ωB97X-D3(BJ) run on gaseous Ga(tBu)3, name: tris(tert-butyl)gallium finished: Ga–C distance (center to ligand) = 2.009 Å, ∠C–Ga–C = 120 degrees
ωB97X-D3(BJ) run on an intermediate of the gas-phase ligand exchange Ga(CH3)3 + Al(C2H5)3 → Ga(C2H5)(CH3)2 + Al(C2H5)2(CH3), singlet, with both the old and the new bonds finished: length of the Ga–C bond that is cleaved in the reaction = 2.20 Å, Mayer bond index of the Ga-C bond that the reaction cleaves = 0.51, length of the Al–C bond that is cleaved in the reaction = 2.16 Å, Mayer bond index of the Al-C bond that the reaction cleaves = 0.54, Ga-C bond distance (bond that forms during the reaction) = 2.17 Å, Mayer bond index of the Ga-C bond that the reaction creates = 0.51
ωB97X-D3(BJ) run on gaseous GaEt, name: ethylgallium finished: Ga–C distance (center to ligand) = 2.031 Å
PBE0-D3(BJ) run on gaseous Ga(tBu)Cl2 finished: coordination bond length Ga-C, central atom to ligand = 1.971 Å, coordination bond length Ga-Cl, central atom to ligand = 2.137 Å, IAO charge on the central Ga = 0.80 e, net Bader charge on the Ga center = 1.44 e
ωB97X-D3(BJ) run on protonolysis reaction Ga(CH3)3(g) + H2O2(g) → Ga(CH3)2(OOH)(g) + CH4(g) finished: Ga–C bond distance (reacting bond, first reactant) = 1.97 Å, Ga–C Mayer bond order in the first reactant (reacting bond) = 1.03, atomic charge of Ga in the first reactant from Hirshfeld population analysis = 0.52 e, reacting H-O bond distance in reactant 2 = 0.97 Å, Mayer bond order (MBO) of the reactive H–O bond in the second reactant = 0.98
ωB97X-D3(BJ) run on gaseous GaMe2(NiPr2)⁻, doublet, anion of: (diisopropylamido)dimethylgallium (remark: the ion is at best metastable) finished: Ga–C distance (center to ligand) = 2.034 Å, distance between Ga and N = 1.943 Å, ∠C–Ga–C = 110 degrees, minimum bond angle θ(C–Ga–N) = 106 degrees, maximum C–Ga–N valence angle = 111 degrees
ωB97X-D3(BJ) run on gaseous GaMe2(NMe3)⁻, singlet, anion of: dimethyl(trimethylamine)gallium finished: Ga–C distance (center to ligand) = 2.106 Å, distance between Ga and N = 2.625 Å, ∠C–Ga–C = 97 degrees, minimum bond angle θ(C–Ga–N) = 88 degrees, maximum C–Ga–N valence angle = 89 degrees
PBE0-D3(BJ) run on gaseous GaMe2(NSi2H6), NSi2H6: disilylamido finished: coordination bond length Ga-C, central atom to ligand = 1.949 Å, coordination bond length Ga-N, central atom to ligand = 1.865 Å, IAO charge on the central Ga = 0.94 e, net Bader charge on the Ga center = 1.42 e
ωB97X-D3(BJ) run on Ga(C2H5)3 + HCOOH → Ga(C2H5)2(HCOO) + C2H6 TS (protolysis, gas phase), singlet path finished: length of the Ga-C bond being cleaved = 2.16 Å, breaking-bond Ga-C MBO = 0.60, length of the H-O bond being cleaved = 1.19 Å, breaking-bond H-O MBO = 0.51, Ga-O distance (forming bond) = 2.03 Å, Mayer bond order of the forming Ga-O bond = 0.48
ωB97X-D3(BJ) run on gaseous GaMe2(NCO)⁻, doublet, anion of: (isocyanato)dimethylgallium finished: Ga–C distance (center to ligand) = 2.023 Å, distance between Ga and N = 1.984 Å, ∠C–Ga–C = 114 degrees, bond angle ∠(C–Ga–N) = 104 degrees
ωB97X-D3(BJ) run on the gas-phase ligand exchange GaF3 + Al(CH3)3 → Ga(CH3)F2 + Al(CH3)2F finished: distance between the newly bonded Ga and C atoms in the first product = 1.93 Å, Mayer bond order of the new Ga-C bond in the first product = 1.11, Hirshfeld charge of Ga in the first product = 0.69 e, Al-F bond length in the second product (bond formed by the reaction) = 1.67 Å, MBO of the newly formed Al–F bond in product 2 = 1.06, partial atomic charge of aluminum in the second product (Hirshfeld method) = 0.65 e
PBE0-D3(BJ) run on gaseous Ga(vinyl)3 finished: coordination bond length Ga-C, central atom to ligand = 1.943 Å, IAO charge on the central Ga = 0.82 e, net Bader charge on the Ga center = 1.34 e
ωB97X-D3(BJ) run on Ga(CH3)3 + CH3OH → Ga(CH3O)(CH3)2 + CH4 TS (protolysis, gas phase), singlet path finished: length of the Ga-C bond being cleaved = 2.22 Å, breaking-bond Ga-C MBO = 0.56, length of the H-O bond being cleaved = 1.22 Å, breaking-bond H-O MBO = 0.45, Ga-O distance (forming bond) = 2.00 Å, Mayer bond order of the forming Ga-O bond = 0.50
ωB97X-D3(BJ) run on gaseous GaMe(OMe), name: methoxo(methyl)gallium finished: Ga–C distance (center to ligand) = 1.995 Å, distance between Ga and O = 1.799 Å, bond angle ∠(C–Ga–O) = 113 degrees
ωB97X-D3(BJ) run on gaseous GaMe3(NCMe), name: (acetonitrile)trimethylgallium finished: Ga–C distance (center to ligand) = 1.986 Å, distance between Ga and N = 2.238 Å, ∠C–Ga–C = 118 degrees, bond angle ∠(C–Ga–N) = 97 degrees
ωB97X-D3(BJ) run on Ga(CH3)3 + HCl → Ga(CH3)2Cl + CH4 TS (protolysis, gas phase), singlet path finished: length of the Ga-C bond being cleaved = 2.10 Å, breaking-bond Ga-C MBO = 0.71, length of the H-Cl bond being cleaved = 1.46 Å, breaking-bond H-Cl MBO = 0.60, Ga-Cl distance (forming bond) = 2.58 Å, Mayer bond order of the forming Ga-Cl bond = 0.36
ωB97X-D3(BJ) run on gaseous GaMe2(SH)⁻, doublet, anion of: dimethyl(sulfanyl)gallium finished: Ga–C distance (center to ligand) = 2.028 Å, distance between Ga and S = 2.357 Å, ∠C–Ga–C = 113 degrees, minimum bond angle θ(C–Ga–S) = 104 degrees, maximum C–Ga–S valence angle = 107 degrees
ωB97X-D3(BJ) run on gaseous GaMe2(NHMe)⁻, doublet, anion of: dimethyl(methylamido)gallium (remark: the ion is at best metastable) finished: Ga–C distance (center to ligand) = 2.027 Å, distance between Ga and N = 1.931 Å, ∠C–Ga–C = 114 degrees, bond angle ∠(C–Ga–N) = 108 degrees
PBE0-D3(BJ) run on gaseous GaMe2(Me-amd), Me-amd: N,N'-dimethylacetamidinato finished: coordination bond length Ga-C, central atom to ligand = 1.962 Å, shortest center-to-ligand Ga-N distance = 2.019 Å, longest Ga–N distance from central atom to ligand = 2.024 Å, IAO charge on the central Ga = 0.92 e, net Bader charge on the Ga center = 1.48 e
ωB97X-D3(BJ) run on the gas-phase protolysis Ga(C2H5)3 + HCl → Ga(C2H5)2Cl + C2H6 finished: Ga–C bond distance (reacting bond, first reactant) = 1.98 Å, Ga–C Mayer bond order in the first reactant (reacting bond) = 1.01, atomic charge of Ga in the first reactant from Hirshfeld population analysis = 0.50 e, reacting H-Cl bond distance in reactant 2 = 1.28 Å, Mayer bond order (MBO) of the reactive H–Cl bond in the second reactant = 0.99
ωB97X-D3(BJ) run on the gas-phase ligand exchange Ga(C2H5)3 + Si2H6 → GaH(C2H5)2 + CH3CH2SiH2SiH3 finished: Ga–C bond distance (reacting bond, first reactant) = 1.98 Å, Ga–C Mayer bond order in the first reactant (reacting bond) = 1.01, atomic charge of Ga in the first reactant from Hirshfeld population analysis = 0.50 e, reacting Si-H bond distance in reactant 2 = 1.49 Å, Mayer bond order (MBO) of the reactive Si–H bond in the second reactant = 0.95, q(Si) (Hirshfeld, reacting atom of reactant 2) = 0.2 e
ωB97X-D3(BJ) run on gaseous GaMe2(SiMe3)⁻, doublet, anion of: dimethyl(trimethylsilyl)gallium finished: Ga–C distance (center to ligand) = 2.037 Å, distance between Ga and Si = 2.418 Å, ∠C–Ga–C = 110 degrees, bond angle ∠(C–Ga–Si) = 112 degrees
ωB97X-D3(BJ) run on gaseous GaMe2(acac), name: (acetylacetonato)dimethylgallium finished: Ga–C distance (center to ligand) = 1.962 Å, Ga–O distance (center to ligand) = 1.957 Å, ∠C–Ga–C = 130 degrees, bond angle ∠(C–Ga–O) = 107 degrees, ∠O–Ga–O = 93 degrees
ωB97X-D3(BJ) run on the transition state of the gas-phase ligand exchange Ga(CH3)3 + TiCl4 → Ga(CH3)2Cl + Ti(CH3)Cl3, singlet path, step 1 of 2 finished: length of the Ga–C bond that is cleaved in the reaction = 2.02 Å, Mayer bond index of the Ga-C bond that the reaction cleaves = 0.76, length of the Ti–Cl bond that is cleaved in the reaction = 2.40 Å, Mayer bond index of the Ti-Cl bond that the reaction cleaves = 0.72, Ga-Cl bond distance (bond that forms during the reaction) = 2.38 Å, Mayer bond index of the Ga-Cl bond that the reaction creates = 0.45